Simulation summary

Q: What does HSE06 give for Pb3CdS4 (Imm2)?
A: The calculated smallest direct gap is 1.831 eV.

Q: What does r²SCAN+D3(BJ) give for a 2D form of Sb2OSSe (C2/m) (2-layer slab)?
A: The calculated smallest direct gap is 1.812 eV.

Q: What does HSE06 give for ZnLiRbO2 (C2/m)?
A: The calculated smallest direct gap is 3.815 eV.

Task: estimate the HSE06 result for GaLaSrO4 (I4mm).
Answer: calculated smallest direct gap 5.064 eV

Q: What does N12-SX give for the (1 0 0) CdLiCsTe2 surface (I-4m2) (11.5 Å thick film)?
A: The calculated smallest direct gap is 2.205 eV.

Q: What does HISS give for the (11-20) CdPb2SeTe2 surface (P3m1) (4.4 Å thick film)?
A: The calculated smallest direct gap is 2.250 eV.

Q: What does HISS+SOC give for the (1 1 0) Bi2Ba2S5 surface (C2/m) (9.7 Å thick film)?
A: The calculated smallest direct gap is 1.853 eV.

Q: What does PBEsol give for the (0 1 0) PdCsTe surface (C2/m) (6.9 Å thick film)?
A: The calculated smallest direct gap is 0.200 eV.